Computed values

## As_Ru in Ru(101̄0) (site depth 0.7 Å), As moves off-site on relaxation
r2SCAN+rVV10 on rescaled rev-vdW-DF2 geometries results
remark: the same calculation in rev-vdW-DF2 missed its lab check on pure metals
substitution energy of As for Ru (As referenced to gas-phase AsH₃ minus 3/2 H₂, Ru to solid Ru): -2.12 eV
energy change on moving the impurity to this site from an equivalent site 4.6 Å below the surface: -2.37 eV

## InGaZnO₄ (amorphous, quench rate = 270 K/ps), O atom (neighbours Ga at 1.81 Å (which has 4 O), Ga at 1.82 Å (4 O), Zn at 2.00 Å (4 O); 2.37 Å from the defect) at an O vacancy (charge +2; the missing O was bonded to 1 In, 1 Ga and 1 Zn; nearest metals Zn at 2.0 Å, In at 2.3 Å, Ga at 2.5 Å, Zn at 3.1 Å and In at 3.3 Å), broadening = 1 eV, energy calibrated to expt. ZnO peak
LAK with a full core hole on r2SCAN geometries results
remark: such values missed their lab check; a learned potential made the glass
O K-edge absorption onset at a cross section of 0.25 Mb: 532.45 eV
center of gravity of the O K-edge absorption from 528 to 548 eV: 538.79 eV
O K-edge XAS peak position (1st of 2 peaks): 535.1 eV
absorption peak position E_peak at the O K edge (peak 2 of 2): 541.4 eV

## SiH₃(NiPr₂) on 4H-polytype SiC(0001) whose top Si atoms each carry one OH, molecularly adsorbed at 1.02 per nm²
rev-vdW-DF2//r2SCAN+rVV10 results
remark: not checked against measurements; an idealized termination
E_slab+ads − E_slab − E_ads,free: -0.45 eV

## one Ru atom on free-standing graphene with a Stone-Wales defect
r2SCAN+rVV10 results
remark: not checked against measurements; assumes that the spin changes freely
activation energy for penetration of the sheet from the site where it lands: 2.94 eV

## SiH2Br adsorbed on Si-terminated ZrSi2(021) (axes c < a < b)
rev-vdW-DF2 results
Bader charge on the adsorbate (net): -0.29 e
ΔΦ_ads at an area of 0.92 nm² per adsorbate: -0.06 eV
highest unscaled harmonic adsorbate frequency ω_max: 2163 cm-1

## amorphous InGaZnO_x (In/Ga/Zn molar ratio 4/2/3), H atom (neighbours In at 1.80 Å (which has 5 O), In at 2.25 Å (5 O); nearest O at 2.46 and 2.77 Å) at an O vacancy holding two H (charge +2; as one H on metal and a hydroxyl; the missing O was bonded to 3 In; nearest metals In at 2.1 Å, In at 2.5 Å, Zn at 2.8 Å, In at 2.9 Å and Zn at 3.4 Å)
r²SCAN results
remark: such values missed their lab check, which had only other elements; a learned potential made the glass
NQCC C_Q for ²H: 0.055 MHz
asymmetry parameter of the nuclear quadrupole interaction: 0.12

## gaseous SnH(OMe)3⁻, doublet, anion of: hydridotrimethoxotin
ωB97X-D3(BJ) results
distance from central Sn to ligand H: 1.745 Å
shortest Sn–O bond length (central atom to ligand): 2.028 Å
longest Sn–O distance from the central atom to a ligand: 2.115 Å
θ_min(H–Sn–O): 92 °
maximum H–Sn–O valence angle: 105 °
minimum O-Sn-O angle: 92 °

## O₂ adsorbed on the clean Ir(111) surface, molecularly adsorbed at 0.98 per nm²
RPBE results
remark: the same calculation in r2SCAN+rVV10 missed its lab check
E_slab+ads − E_slab − E_ads,free: -0.80 eV